Simulation summary

Crystal & Symmetry & System & Functional & Remark & Result \\
\hline
amorphous Al2O3 with 7.2 OH per nm² & - & N atom (bonded to 2 C and Si; accepting an H bond from O) of intact adsorbed SiMe2(NMe2)2, coverage 0.90 per nm² & r2SCAN ΔSCF on r2SCAN+rVV10 geometries & its lab check passed, but had no case like this; one small patch, and a learned potential made the glass; the surface is metastable, as it has a lower form & N 1s binding energy (referenced to the vacuum level of the adsorbate-free surface, calibrated to one measured line) 404.61 eV \\
amorphous In-Ga-Zn oxide (In:Ga:Zn = 2:2:1) & - & O atom (of a hydroxyl; neighbours Zn at 1.93 Å (which has 4 O), In at 2.13 Å (6 O), In at 2.29 Å (5 O); H at 1.044 Å; 1.04 Å from the defect) at interstitial H (charge -1; as a hydroxyl; nearest metals Zn at 2.3 Å, Ga at 2.4 Å, Ga at 2.4 Å, In at 2.8 Å and In at 2.9 Å) & HSE06 on r2SCAN geometries & such values missed their lab check; a learned potential made the glass; it may ionize in a larger cell; metals trap two of the electrons, and in HSE06 such forms are almost never as stable as charge +1 & ¹⁷O quadrupole coupling constant (C_Q) -1.85 MHz; electric-field-gradient (EFG) asymmetry η 0.80 \\
beta-Ga2O3 & C2/m & vacancy of Ga, on the Ga site with 4 O neighbours at a mean 1.84 Å, net spin 3 μB at charge +2 and 2 μB at charge +1 & HSE06 & the same atoms are lower as another defect; the spin is unsure; the host also self-traps holes; such energies were too low in their lab check & vertical absorption energy for exciting a valence band electron to the defect at charge +2 1.88 eV \\
gas-phase dissociation Hguan → (CH3)2CHNHC(N(CH3)2)NC(CH3)2 + H & - & parent molecule: N,N'-diisopropyl-N'',N''-dimethylguanidine & r2SCAN-D4//ωB97X-D3(BJ) & not checked against measurements & bond strength (BDE, 0 K) 3.46 eV \\
Br2 on a (2×2)-O overlayer at hcp hollows on Ru(0001), θ_O = 1/4 ML & - & coverage 0.99 per nm², reacted: split into 2 × Br (on Ru), 1 Br-Br bond opened & r2SCAN+rVV10 & - & nonlocal correlation contribution to the adsorption energy (dispersion) -0.50 eV \\
amorphous InGaZnO4 & - & H atom (neighbours Zn at 1.71 Å (which has 4 O), Zn at 1.80 Å (4 O); nearest O at 2.58 and 2.69 Å) at an O vacancy holding two H (charge 0; as two H on metals; the missing O was bonded to 2 In, 1 Ga and 1 Zn; nearest metals Ga at 2.1 Å, In at 2.2 Å, Zn at 2.3 Å, In at 2.5 Å and Zn at 3.2 Å) & LAK on r2SCAN geometries & such values missed their lab check, which had only other elements; a learned potential made the glass; the sign means little, as η is near 1 & ²H quadrupole coupling constant C_Q -0.032 MHz; electric-field-gradient (EFG) asymmetry η 0.98 \\
gas-phase dissociative electron attachment e⁻ + BMe2(OSiH3) → BMe2⁻ + SiH3O & - & - & PBE0-D3(BJ)//ωB97X-D3(BJ) & not checked against measurements & thermochemical threshold at 0 K 6.31 eV \\
shorted PbTiO3-based FeCAP (P4mm phase, (001) orientation) with Pt(001) electrodes & - & 17 cation planes thick, ending in PbO, fcc Pt strained to fit the film, single domain, with Ba in place of all the outermost cations at its top interface & r2SCAN+rVV10 & not checked against measurements; carriers spilled into the film in r2SCAN+rVV10, so barriers and fields reflect a pinned band edge, not the interface; an interface reacted; such voltages were far off in lab checks, mostly with the wrong sign & built-in voltage Vbi (top minus bottom electron barrier, D = 0) -0.40 V \\
(100) ScF3 at the fivefold site & - & reaction Sc(CH3)* + 2 F* → Sc vacancy + ScF2(CH3)(g) at a top Sc atom (originally bonded to 5 F), 1.62 nm² surface cell & rev-vdW-DF2//r2SCAN+rVV10 & not checked against measurements; a state may be metastable; the vacancy's form may be peculiar to r2SCAN+rVV10 & desorption energy (E_des) of the etch product 4.72 eV \\
bixbyite In2O3 & - & Ir_In, lattice site of multiplicity 8 and Wyckoff letter a, bonded to 6 O, bond lengths averaging 2.18 Å & r2SCAN with HSE06 band edges & a lower state may be missing; a further charge may be stable & upper limit of the stable charge-state range 3 e; lowest thermodynamically stable charge state 0.00 e \\
cubic NiAl & Pm-3m & ledge along [010] on the (100) surface terminated by the Al layer, 1 ML step without reconstruction, from vicinal (301) (w_terrace = 8.6 Å), 2nd most stable step-edge termination at mid-range μ in PBEsol, CN_min = 6 (Al), ΔN_Al = +0.5 per period referenced to bulk and terraces & r2SCAN+rVV10 on rescaled PBEsol geometries & such dipoles came out smaller than the few measured ones & step-edge dipole p_step per unit cell along the step (positive if the work function drops) -0.152 D \\
bare TiN(100) & - & HfCl4 adsorbed on a full inhibitor layer of butylphosphonic acid (bound by BuPO3H2 → PC4H10O3* + ½ H2; 5.6 per nm²), 1.78 nm² cell & optB88-vdW//r2SCAN+rVV10 & not checked against measurements; its electronic state is in doubt & molecular ΔE_ads (negative for binding) -0.43 eV \\
α-Si3N4 & P31c & Bi on Si's site, on the 6c site with 4 N neighbours at a mean 1.74 Å, in the growth that favours it most, with chemical potentials relative to the elements of 0 eV for Bi and -1.6 eV for Si & r2SCAN with HSE06 band edges & not converged with the cell's size; an unsure finite-size correction; not checked against measurements & E_form at the VBM (q = -3) 19.78 eV; E_form at the VBM (q = -4) 25.78 eV \\
short-circuited metal-insulator-metal stack (metal: Pt(111), insulator: wurtzite Al0.67Sc0.33N(0001)) & - & 8 cation planes thick, ordered alloy with zigzag chains of the rarer cation, fcc Pt strained to fit the film, abrupt single-domain model, with 1/3 N removed for each outermost cation at its top interface, polarized away from the top interface, at the interface that the polarization points toward & r2SCAN+rVV10 & not checked against measurements & areal density of contacts between aluminum in the film and platinum in the electrode 10.9 per nm²; d_min(Al_film–Pt_electrode) 2.52 Å; interatomic distance averaged over Al(film)···Pt(electrode) contacts 2.71 Å; areal density of contacts between scandium in the film and platinum in the electrode 14.5 per nm²; d_min(Sc_film–Pt_electrode) 2.70 Å; interatomic distance averaged over Sc(film)···Pt(electrode) contacts 3.13 Å \\
HfO2:Si (Pca2₁, Si on 6.25% of cation sites) & - & (001) film, -1% biaxial strain, one Hf30Si2O64 SQS, lowest-barrier unconstrained switching path found, 32 f.u. & r2SCAN+rVV10 & - & saddle-point volume per cation site 32.61 Å3; calculated E_gap (at the transition state) 4.99 eV \\
Si & - & nearest-neighbor Pt_Si–As_Si pair, charge 0, spin 1/2, about Cs symmetry, nucleus: Si with 4 Si at 2.35 to 2.36 Å, 3.85 Å from the atom with the most spin, mean of 2 alike & HSE06 & the isotropic part lacks core polarization & isotropic hyperfine constant a(²⁹Si) -29.8 MHz; ²⁹Si anisotropic hyperfine parameter b (with A∥ = a + 2b) -3.88 MHz \\